Simulation summary

1. CaCsSbCl6 (P312, #149): hybrid DFT (HSE06) calculated band gap 4.43 eV